Calculated properties

Compound  Space group  Case  Method  Calculated largest energy gap near the Fermi level [eV]  Calculated energy gap between occupied and unoccupied states [eV]  measured
SnGe2Si5  P-42m  neutral Ge-on-Si antisite (next to 4 Si), 32-atom cell  mBJ  0.814  0.814  -
delafossite InAgO2  R-3m  point defect Rh_In, 1 out of 7  hybrid DFT (HSE06)  1.635  1.635  undoped InAgO2 (α, delafossite, R-3m): band gap = 1.9 eV
AlPt2Hf2Sb  Fdd2  -  DFT (r2SCAN)  1.147  1.147  -
Pb5SSe2Te2  Fmm2  -  DFT-PBEsol  0.320  0.320  -